Computed values

Compound  Symmetry  Theory  Result
CuScS$_2$  P3m1  an optimally tuned hybrid (PBE-based, with a spin-orbit correction)  computed lowest direct band gap minus fundamental band gap from the optimally tuned hybrid 0.77 eV
K$_2$O$_2$  Cmce  r²SCAN  optical dielectric constant 2.46
NiAs-type CuSn  P6$_3$/mmc  r²SCAN  intrinsic resistivity at 300 K 5.9 μΩ cm
SnAs$_2$S  Pmn2$_1$  rev-vdW-DF2  ΔH$_f$ -0.25 eV/atom